Calculated properties

ωB97X-D3(BJ) run on gas-phase ligand exchange Ru(acac)2(CO)2 + AlH3 → RuH(acac)(CO)2 + AlH2(acac), acac: acetylacetonate finished: Ru–H internuclear separation for the new bond in the first-listed product = 1.54 Å, first-product Mayer bond order for the newly created Ru–H bond = 0.95, Ru Hirshfeld charge (first product) = 0.36 e, Al-O distance (new bond, second product) = 1.84 Å, Al–O Mayer bond order in the second product (new bond) = 1.38, partial atomic charge of aluminum in the second product (Hirshfeld method) = 0.41 e
LAK with a full core hole on r²SCAN geometries run on amorphous gallium-zinc oxide (1:1 Ga:Zn), O atom (neighbours Ga at 1.80 Å (which has 4 O), Ga at 1.84 Å (4 O), Zn at 1.96 Å (4 O)), defect-free, quenched sample 5, 1 eV broadening, energy scale calibrated to ZnO's measured peak (remark: such values missed their lab check; a learned potential made the glass) finished: O K-edge XANES onset energy at σ = 0.25 Mb = 532.57 eV, centre of gravity of the oxygen K-edge X-ray absorption spectrum over 528–548 eV = 538.98 eV, E_peak (O K-edge XAS, peak 1 of 2) = 535.3 eV, O K-edge XAS peak position (peak 2 of 2) = 540.2 eV
r²SCAN+rVV10 on rescaled r²SCAN geometries run on tungsten semicarbide (space group P-31m), F in an interstitial position (F_i), most stable site, F next to 8 C and 6 W, F taken from HF with release of H2 (remark: not checked against measurements) finished: energy of solution ΔE_sol (ZPE not included) = 2.65 eV, solution energy E_sol with r²SCAN ZPE = 2.57 eV
r²SCAN+rVV10 run on clean Si(001)-(2×1) surface, band of the Si-As stretch of AsH2 bonded to Si (mixed with the motion of the slab's own bonds; one mode per cell) at the reacting site after the step AsH3(g) → AsH2* + H* (at the two atoms of one dimer (bare Si and bare Sn)), 2.4 nm² cell (remark: the product may have lower forms) finished: mean bond length ⟨r⟩ of the stretching bonds = 2.380 Å, longitudinal interatomic force constant (Cartesian IFC) of the bond = 8.2 eV/Å²
BEEF-vdW on rescaled rev-vdW-DF2 geometries run on single Ga-for-Ti substitution 0.8 Å under the mixed Si–Ti termination of TiSi(210), axes b < c < a (remark: the same calculation in rev-vdW-DF2 missed its lab check on pure metals) finished: substitution energy E_sub with GaH3 gas minus 3/2 H2 as the Ga reservoir and solid Ti as the Ti reservoir = 0.83 eV, energy of segregation from the corresponding site 5.1 Å deep to this site (negative if favorable) = -1.39 eV
PBEsol on r²SCAN geometries run on trimolybdenum silicide (space group Pm-3n), vacancy-assisted Zn migration, on Mo's site, paired with a vacancy of Mo (remark: not checked against measurements; an upper bound; activation energies built on it missed their lab check) finished: Em (3D) = 2.51 eV, E_saddle,max (solute hops) − E_min (solute–vacancy pair) = 1.10 eV
binary-encounter-Bethe (BEB) theory on G0W0 levels//ωB97X-D3(BJ) run on gaseous SeCl(NH2), name: amidochloroselenium (remark: this method missed its lab check) finished: peak electron-impact TICS = 10.7 Å²
rev-vdW-DF2 run on Si3H8* → SiH3SiHSiH3* + H* on Si-terminated C54-TiSi2(111) with preadsorbed CH3CH(CH3)O at 4.4 nm⁻², 1.36 nm² cell (remark: the layer has a lower arrangement that the search missed; the surface itself rearranges; counts from the reactant's rearranged layer; the top may be too high, as its layer is in a higher form than the reactant's; the search may have missed a lower arrangement of the layer) finished: breaking Si-H bond distance at the TS = 2.04 Å, ν‡ (magnitude of the imaginary frequency, fixed slab) = 449 cm⁻¹, net adsorbate charge at the transition state from Bader analysis = -0.69 e, ZPE correction to the forward barrier = -0.04 eV
DFT (r2SCAN) run on Zn2SnO4 (P4122) with Al at 1.5×10²¹ cm⁻³ on 6.25% of Zn sites, periodic array of neutral dopants, site beside 6 O, at the undoped r2SCAN lattice, site symmetry 2, no spin-orbit coupling (remark: the same calculation in HSE06 missed its lab check) finished: ΔEBM (pristine host, rigid-band model, equal electron density) = 1.375 eV, m*_opt (undoped host, rigid bands, same electron concentration) = 0.471 m_0, unscreened Drude plasma frequency of the pure host with equivalent rigid-band electron doping = 2.13 eV
PBEsol ΔSCF on r²SCAN+rVV10 geometries run on bare GaN (10-10) substrate, Ga atom (in CH3Ga; bonded to C, and to 2 N and Ga of the surface) of reacted GaMe3 (split into CH3Ga (on Ga and N) and 2 × CH3 (on Ga)), coverage 1.01 per nm² (remark: its lab check passed, but had no case like this; its calibration, in a metal, may not carry over; other products may be lower) finished: EB(Ga 2p3/2) (adsorbate-free surface E_vac = 0, calibrated to one experimental line) = 1122.96 eV
binary-encounter-Bethe (BEB) theory on G0W0 levels//ωB97X-D3(BJ) run on gaseous MoCpMe2, name: (cyclopentadienyl)dimethylmolybdenum (remark: not checked against measurements; a ground state's spin is unsure) finished: total ionization cross section at an incident electron energy of 50 eV = 24.8 Å², total ionization cross section at an incident electron energy of 70 eV = 25.7 Å², total ionization cross section at an incident electron energy of 100 eV = 24.6 Å², total ionization cross section at an incident electron energy of 200 eV = 19.2 Å², total ionization cross section at an incident electron energy of 500 eV = 11.1 Å², total ionization cross section at an incident electron energy of 1000 eV = 6.69 Å²
optB88-vdW//rev-vdW-DF2 run on SiHF* on Pt(111) (remark: the same calculation in rev-vdW-DF2 missed its lab check) finished: formation energy (gas-phase references: HF, SiH4, H2) = -3.11 eV
ωB97M-V/SMD//B3LYP-D4 run on the aqueous cleavage of the Si-N bond of SiF3-NHSiF3 (a cluster model of silicon nitride) by HF, 3 further explicit waters, etchant at 1 mol/L, associative path (remark: this method missed its lab check; the change with temperature is unreliable; ωB97M-V's Si-N barriers are far below those from measured etch rates) finished: largest free energy barrier at 80 °C measured from the reactants or any preceding minimum = 33.8 kJ mol⁻¹, log10 of the reaction rate per bond in 1/s from the Eyring equation at 80 °C with 1 M etchant = 7.9
DFT (r2SCAN) run on B diffusing along the Σ7 (321) grain boundary with symmetric tilt about [-111] in face-centred cubic Rh (remark: this method missed its lab check) finished: segregation energy referenced to the solute's lowest-energy site in bulk Rh (negative values favor segregation) = -1.06 eV
ωB97X-D3(BJ) run on gaseous TiFI3 finished: dipole moment μ = 0.71 D
ωB97M-V/SMD//B3LYP-D4 with no outer waters run on [MoO3(C6H5O)(OH)]2− in water, distorted trigonal bipyramidal, singlet, ligand bound by 1 phenolic O; ligand, in any protonation state: phenolate finished: E(HOMO) = -7.721 eV, LUMO energy level (E_LUMO, potentially a diffuse state) = 1.029 eV, continuum solvation energy = -812.8 kJ mol⁻¹, dipole moment μ about the centre of mass = 11.22 D
RPBE//r²SCAN+rVV10 run on amorphous Si2N2O with NH2, OH and NH surface densities of 1.7, 3.4 and 3.4 nm⁻², respectively, etch step (*NH)(*O)Si(OH)2 + H2O(g) → (*O)Si(OH)3 + *NH2 (H2O breaking the Si-N back bond, with a neighbouring group of the surface as the proton's relay; once the site has reacted with 1 H2O), at the Si that starts bonded to O at 1.62, O at 1.63, O at 1.66 and N at 1.71 Å, whose 1.71 Å bond breaks, 1.18 nm² cell (remark: not checked against measurements; its edge-sharing tetrahedra may be unusually reactive; one patch of a glass that a learned potential made; one site of one small amorphous model; the surface is metastable, as it has a lower form) finished: product energy minus the sum of the isolated reactant energies = 1.33 eV
rev-vdW-DF2 run on OH-terminated α-cristobalite SiO2(101) with 4.9 single Si-OH groups per nm², band of the bend of CH bonded to two C and Hf (mixed with the C-C stretch of CH bonded to two C and Hf; skeletal bend at Hf bonded to six C and two O; the 4th highest in wavenumber of 7 such; one mode per cell) at the reacting site after the step O-H* + Hf(MeCp)2Me(OMe) → O-Hf(MeCp)Me(OMe)* + MeCpH, 1.6 nm² cell (remark: not checked against measurements; the product may have lower forms) finished: IR intensity per cell with the field normal to the surface = 0.4 km/mol
HSE06 ΔSCF on r²SCAN+rVV10 geometries run on hydroxylated MgO(111), with 13.1 bridging OH per nm², N atom (bonded to 2 C and Hf; accepting an H bond from O; one of 3 alike) of intact adsorbed Hf(NMe2)4, coverage 1.09 per nm² (remark: not checked against measurements) finished: N 1s XPS peak shift in binding energy, with N bonded to 2 C and one Hf in vapor-phase Hf(NMe2)4 set to zero = -1.86 eV
harmonic transition-state theory on rev-vdW-DF2 run on HfI* → Hf* + I* on HfN(100) (Hf/N termination) (remark: this method missed its lab check on barriers) finished: log10 kf(200 °C) in s⁻¹ = 7.2, log10 kf(300 °C) in s⁻¹ = 8.1, log10 kf(400 °C) in s⁻¹ = 8.8, log₁₀(k_−1/s⁻¹), reverse step, per site with θ = 1 for each reacting adsorbate, T = 300 °C = 12.5
HSE06 on r²SCAN geometries run on amorphous oxide with a metal composition of In:Ga:Zn = 2:3:1, Ga atom (bonded to 4 O; 2.32 Å from the defect) at interstitial H (charge -1; as a hydroxyl; nearest metals Ga at 2.3 Å, Ga at 2.4 Å, In at 2.7 Å, In at 2.8 Å and In at 3.0 Å) (remark: such values missed their lab check; a learned potential made the glass; metals trap two of the electrons, and in HSE06 such forms are almost never as stable as charge +1; includes a lasting rearrangement of the glass) finished: C_Q(⁷¹Ga) = 7.9 MHz
optB86b-vdW on r²SCAN geometries run on Ta2AlC (space group P63/mmc), vacancy-assisted Ti migration, starting from Ti on Al's site and a vacancy of Al, whose lowest pair has Ti moved to Ta's site (remark: the same calculation in r2SCAN missed its lab check; diffusion in real samples may be far faster) finished: activation energy of diffusion with equilibrium vacancies, referenced to bulk Al = 4.08 eV
r²SCAN+rVV10//rev-vdW-DF2 run on elementary step SiCl4* → SiCl3* + Cl* on CoSi2(111) (Si termination) with CH2CHCH2 pre-adsorbed at 6.3 per nm², 1.12 nm² cell (remark: the same calculation in rev-vdW-DF2 missed its lab check on clean surfaces' barriers; the surface itself rearranges; the barrier may be too high, as the path starts above the reactants' lowest state; the layer rearranges into a higher form than its reference, and a lower one may exist; the search may have missed a lower arrangement of the layer; the barrier may be too low, as DFT didn't follow the whole path) finished: forward barrier Ea,fwd, referenced to the adsorbed reactant = 2.63 eV
transition-state theory with Eckart tunneling on PBE0-D3(BJ)//ωB97X-D3(BJ) run on the gas-phase abstraction Sc(acac)3 + H → Sc(CH3C(O)CHC(CH2)O)(acac)2 + H2, acac: acetylacetonate (remark: not checked against measurements) finished: log10 of the bimolecular rate constant in cm³/(molecule·s) at 100 °C (high-pressure limit) = -12.2, log10 of the bimolecular rate constant in cm³/(molecule·s) at 200 °C (high-pressure limit) = -11.8, log10 of the bimolecular rate constant in cm³/(molecule·s) at 300 °C (high-pressure limit) = -11.5, log10 of the bimolecular rate constant in cm³/(molecule·s) at 400 °C (high-pressure limit) = -11.3